Simulation summary

PET-MAD-S 1.6 (machine-learned potential) predicts that Rb$_2$Ge$_3$Te$_5$ (space group C2/m) has a G$_H$ of 7.54 GPa, a VRH Young's modulus of 19.89 GPa, a Hill-averaged Poisson ratio of 0.319, a longitudinal wave speed c$_L$ in a polycrystal of 2.460 km/s, a shear sound speed (polycrystalline) of 1.269 km/s and a Debye temperature from elastic constants of 127.6 K.
PET-OMAD-S (machine-learned potential) gives MoTi$_2$Ge$_2$ (space group P4/mbm) a G$_H$ of 99.09 GPa, a VRH Young's modulus of 246.9 GPa, a second-order elastic constant C$_{11}$ of 300.7 GPa, a second-order elastic constant C$_{12}$ of 137.3 GPa, a second-order elastic constant C$_{13}$ of 91.86 GPa and a second-order elastic constant C$_{33}$ of 235.2 GPa.
SevenNet-l3i5 (machine-learned potential) predicts that MnGeSb$_2$O$_8$ (space group Cmmm) (remark: not the ground state) has a G$_H$ of 79.72 GPa, a VRH Young's modulus of 205.8 GPa, a Hill-averaged Poisson ratio of 0.291, a longitudinal wave speed c$_L$ in a polycrystal of 6.745 km/s, a shear sound speed (polycrystalline) of 3.664 km/s and a Debye temperature from elastic constants of 537.2 K.
PET-OMAD-S (machine-learned potential) predicts that GaCuClBr$_3$ (space group P1) has a G$_H$ of 6.33 GPa, a VRH Young's modulus of 15.01 GPa, a Hill-averaged Poisson ratio of 0.186, a longitudinal wave speed c$_L$ in a polycrystal of 2.016 km/s, a shear sound speed (polycrystalline) of 1.252 km/s and a Debye temperature from elastic constants of 135.3 K.
PET-OMat-S (machine-learned potential) gives Ni$_3$PtS$_6$ (space group R$\bar{3}$) (R$\bar{3}$ site ordering, fraction of unlike pairs = 50%) a G$_H$ of 41.07 GPa, a VRH Young's modulus of 110.3 GPa, a maximum phonon frequency at Γ (simulation cell) of 361.2 cm⁻¹, an E − E(R3 ordering) of -0.460 meV per atom, a Hill-averaged Poisson ratio of 0.343 and a longitudinal wave speed c$_L$ in a polycrystal of 5.366 km/s.
DFT (PBEsol) predicts that CsNa2P (space group R-3m) has a G$_H$ of 10.06 GPa, a VRH Young's modulus of 24.41 GPa, a second-order elastic constant C$_{11}$ of 50.51 GPa, a second-order elastic constant C$_{12}$ of 12.30 GPa and a second-order elastic constant C$_{13}$ of 1.36 GPa.
PET-OMat-S (machine-learned potential) gives MnLiNaS$_2$ (space group Cm) a G$_H$ of 19.76 GPa, a VRH Young's modulus of 50.31 GPa, a Hill-averaged Poisson ratio of 0.273, a longitudinal wave speed c$_L$ in a polycrystal of 4.983 km/s, a shear sound speed (polycrystalline) of 2.784 km/s and a Debye temperature from elastic constants of 343.3 K.
MACE-MPA-0 (machine-learned potential) predicts that Cu$_2$Pd$_3$ (space group R$\bar{3}$m) has a G$_H$ of 52.51 GPa, a VRH Young's modulus of 140.3 GPa, a second-order elastic constant C$_{11}$ of 230.0 GPa, a second-order elastic constant C$_{12}$ of 106.9 GPa, a second-order elastic constant C$_{13}$ of 90.70 GPa and a second-order elastic constant C$_{33}$ of 250.0 GPa.
SG4 gives Hg$_2$MgSTe$_2$ (space group P3m1) a G$_H$ of 13.57 GPa, a VRH Young's modulus of 36.80 GPa, a second-order elastic constant C$_{11}$ of 66.88 GPa, a second-order elastic constant C$_{12}$ of 34.41 GPa, a second-order elastic constant C$_{13}$ of 28.45 GPa and a second-order elastic constant C$_{33}$ of 67.21 GPa.
PET-OMat-S (machine-learned potential) predicts that Cd$_3$Mg$_2$S$_4$Se (space group I$\bar{4}$m2) has a G$_H$ of 17.86 GPa, a VRH Young's modulus of 48.06 GPa, a second-order elastic constant C$_{11}$ of 81.41 GPa, a second-order elastic constant C$_{12}$ of 30.15 GPa, a second-order elastic constant C$_{13}$ of 44.87 GPa and a second-order elastic constant C$_{33}$ of 64.67 GPa.
SevenNet-0 (machine-learned potential) predicts that InPt$_2$Lu$_2$ (space group P4/mbm) (at the lattice parameters of Y$_2$Pt$_2$In) has a G$_H$ of 22.58 GPa, a VRH Young's modulus of 62.04 GPa, a second-order elastic constant C$_{11}$ of 105.7 GPa, a second-order elastic constant C$_{12}$ of 72.16 GPa, a second-order elastic constant C$_{13}$ of 69.76 GPa and a second-order elastic constant C$_{33}$ of 101.4 GPa.
PET-OMAD-S (machine-learned potential) gives BiGaPt$_2$Zr$_2$ (space group I$\bar{4}$2d) a G$_H$ of 59.21 GPa, a VRH Young's modulus of 155.0 GPa, a second-order elastic constant C$_{11}$ of 201.8 GPa, a second-order elastic constant C$_{12}$ of 103.2 GPa, a second-order elastic constant C$_{13}$ of 101.0 GPa and a second-order elastic constant C$_{33}$ of 200.4 GPa.